Calculated properties

Rb3Bi(PO4)2 in P-3m1 by hybrid DFT (HSE06) → calculated electronic band gap 5.23 eV
CrPtB in Cmcm by DFT (r2SCAN) → calculated electronic band gap 0.00 eV
Na2CeSnSe4 in P2/m by hybrid DFT (HSE06) → calculated electronic band gap 0.00 eV
Ba2RuOF6 in Cc by hybrid DFT (HSE06) → calculated electronic band gap 0.36 eV
MoPt9Al2 in P4/mmm by DFT (r2SCAN) → calculated electronic band gap 0.00 eV
LuOBr in P4/nmm by r2SCAN+rVV10 → calculated electronic band gap 4.72 eV
Rb3K3CaBr8 in R-3m by hybrid DFT (HSE06) → calculated electronic band gap 5.68 eV
NpS2 in Fm-3m by DFT (r2SCAN) → calculated electronic band gap 0.99 eV
PbCuO2Cl in Cmcm by hybrid DFT (HSE06) → calculated electronic band gap 1.83 eV
Fe2Pd2Pt in Immm by hybrid DFT (HSE06) → calculated electronic band gap 0.00 eV
C12H34B12N4 in P-1 by hybrid DFT (HSE06) → calculated electronic band gap 5.80 eV
Fe4Ni15Ge in P4/mmm by DFT (r2SCAN) → calculated electronic band gap 0.00 eV
ordered GeTe0.25Se0.75 in R3m by GW (G0W0 from HSE06) → calculated electronic band gap 0.43 eV
Sr3Au6Ge2Si in P-3m1 by hybrid DFT (HSE06) → calculated electronic band gap 0.00 eV
Ti2VO6 in Pnnm by hybrid DFT (HSE06) → calculated electronic band gap 2.78 eV
C10H12ClCuNO4 in P-1 by hybrid DFT (HSE06) → calculated electronic band gap 4.15 eV
Th6RuSn2 in P-62m by DFT (r2SCAN) → calculated electronic band gap 0.00 eV
NiIr2 in P-3m1 by hybrid DFT (HSE06) → calculated electronic band gap 0.00 eV
Ba3In(BO3)3 in R-3 by GW (G0W0 from r2SCAN) → calculated electronic band gap 6.40 eV
TiO(SO4) in Pnma by GW (G0W0 from r2SCAN) → calculated electronic band gap 4.40 eV
SrMgF4 in P21/c by hybrid DFT (HSE06) → calculated electronic band gap 9.18 eV
Sc3Ni4Si4 in Immm by DFT (r2SCAN) → calculated electronic band gap 0.00 eV
KTl2Cu2Br7 in I4/mmm by hybrid DFT (HSE06) → calculated electronic band gap 0.00 eV
C12H30IKN6O6 in R-3 by hybrid DFT (HSE06) → calculated electronic band gap 4.90 eV